The (100) surface of In3Ga2P5 [Imm2] (8.0 Å film) was studied in LDA (remark: doubtful: it includes the strain energy of another functional's geometry), where its surface energy σ equals 0.87 J/m^2.